Calculated properties

| Compound | Space group | Case | observed | Theory | Remark | Surface formation energy [J m⁻²] |
|---|---|---|---|---|---|---|
| NaLiSb2Se4 | Cm | (010) surface, 5.7 Å film | - | DFT (PBEsol) | - | 0.2 |
| SiGe2N4 | P21/m | (010) surface, 7.6 Å film | - | WC | doubtful: it includes the strain energy of another functional's geometry | 2.3 |
| rhombohedral Al1 As1 Bi1 Ga1(11-20) slab | R3m | film thickness 10.8 Å | - | DFT (PBE) | - | 0.4 |
| rock-salt TiN | Fm-3m | (110) surface, 13.4 Å film | - | DFT (PBE) | doubtful: it includes the strain energy of another functional's geometry | 2.7 |
| monoclinic Ag1 Au5(1 0 0) slab | C2/m | film thickness 14.3 Å | - | DFT (PBE) | - | 0.7 |
| trigonal Mg1 O2 Zn1(11-20) slab | P3m1 | film thickness 6.5 Å | - | DFT (PBEsol) | - | 1.2 |
| monoclinic Al1 In1 N6 Sc4(0 1 0) slab | C2/m | film thickness 4.7 Å | - | DFT (r2SCAN) | - | 3.2 |
| SnSSe | I41md | (110) surface, 5.3 Å film | - | DFT-LDA | - | 0.4 |
| FeB-type titanium monosilicide(0 0 1) slab | Pnma | film thickness 9.9 Å | - | DFT-LDA | doubtful: it includes the strain energy of another functional's geometry | 2.8 |
| Co2ZrSi2 | I4/mmm | (100) surface, 7.4 Å film | - | optB86b-vdW | doubtful: it includes the strain energy of another functional's geometry | 2.9 |
| Mn2Fe3 | C2/m | (001) surface, 8.8 Å film | - | DFT (PBEsol) | - | 3.1 |
| rock-salt titanium(IV) carbide(0 0 1) slab | Fm-3m | film thickness 8.6 Å | TiC (Fm-3m): mean surface energy = 1.19 J/m² (face) | DFT (PBE) | - | 1.7 |